Computed values

Calculations on a Ga atom (bonded to 5 O; to 4 O without the defect; 2.81 Å from the defect) at interstitial H (charge -1; as a hydroxyl; nearest metals Zn at 2.4 Å, Zn at 2.5 Å, Ga at 2.8 Å, Ga at 2.9 Å and Zn at 2.9 Å) in amorphous phase of In-Ga-Zn-O with 1:3:6 cation stoichiometry with LAK on r2SCAN geometries (remark: such values missed their lab check; a learned potential made the glass; it may ionize in a larger cell; metals trap two of the electrons, and in HSE06 such forms are almost never as stable as charge +1) yield a ⁷¹Ga quadrupolar coupling constant C_Q of -11.0 MHz.
Calculations on a Ga atom (bonded to 5 O; to 4 O without the defect; 3.92 Å from the defect) at an O vacancy holding one H (charge -1; as H on metal; the missing O was bonded to 1 In, 1 Ga and 1 Zn; nearest metals Zn at 1.5 Å, Ga at 1.6 Å, In at 2.4 Å, Ga at 3.1 Å and Zn at 3.3 Å) in amorphous phase of In-Ga-Zn-O with 1:3:2 cation stoichiometry with LAK on r2SCAN geometries (remark: such values missed their lab check; a learned potential made the glass; the structure isn't a minimum in HSE06; metals trap two of the electrons, and in HSE06 such forms are almost never as stable as charge +1; the sign means little, as η is near 1) yield a ⁷¹Ga quadrupolar coupling constant C_Q of 9.0 MHz.